DFT results

Q: What does rSCAN give for a (11-20) slab of alpha-LiAlO2 (slab thickness = 7.0 Å)?
A: The electron affinity is 2.13 eV.

Task: estimate the r2SCAN+rVV10 result for a (010) film of AgAl3 (~12 Å slab cut parallel to {110} of the cubic parent structure, with Cu occupying the outermost Ag sites) (remark: doubtful).
Answer: density of states within about 0.2 eV of the Fermi level 0.409 states/eV per atom

Task: estimate the r2SCAN+D3(BJ) result for Sb_Nb in 3R-NbS2 in No. 160 (dopant: Sb, 25%).
Answer: lattice constant a 3.442 Å, lattice constant c 18.10 Å, mean distance from the doped site to its 6 nearest neighbours 2.657 Å and change in volume per atom 6.574 %

Task: estimate the PBE result for P_Te in Na2Te in No. 62 (sublattice concentration 1/8).
Answer: lattice constant a 7.854 Å, lattice constant b 4.761 Å, lattice constant c 9.366 Å, mean distance from the doped site to its 9 nearest neighbours 3.136 Å and change in volume per atom -2.563 %